Computed values

At the r²SCAN level, InAuMg (F-43m) (remark: doubtful) shows a density of states within about 0.4 eV of the Fermi level of 0.419 states/eV per atom. According to GGA-PBEsol, germanium-site indium (In_Ge) in RhIrGe₄ (Fddd) (on 1 of 16 sublattice sites) has a density of states within about 0.4 eV of the Fermi level of 0.432 states/eV per atom. According to r2SCAN-L, a neutral selenium-on-palladium antisite (Se_Pd) (site 2 of 3) in AgPd₃Se₆ (R3) (relative to the pure elements, supercell of 40 atoms) (remark: doubtful: it includes the strain energy of another functional's geometry) has a formation energy of 1.93 eV. At the r²SCAN level, barium-site rubidium (Rb_Ba) (14-fold site) in SnBa₅Ge₂ (Fmmm) (on 1 of 20 sublattice sites) shows a density of states within about 0.4 eV of the Fermi level of 0.527 states/eV per atom.